Crystal  Symmetry  Case  Theory  Remark  Result
A-La₂O₃  -  K incorporated on the La sublattice  r2SCAN  -  Bader charge of the K atom (defect charge 0) 0.80 e; Bader charge of the K atom (defect charge -2) 0.80 e
2H-MoSe₂  -  K incorporated on the Mo sublattice  r2SCAN+rVV10  this charge state isn't settled  Bader charge of the K atom (defect charge -3) 0.61 e
Al₇BN₈  No. 8  interstitial K, chemically ordered alloy  r2SCAN  may be far off, from a poor partition  Bader charge of the K atom (defect charge +1) 0.68 e
HfZrO₄  No. 2  interstitial K, chemically ordered alloy  r2SCAN  -  Bader charge of the K atom (defect charge +1) 0.69 e; Bader charge of the K atom (defect charge 0) 0.63 e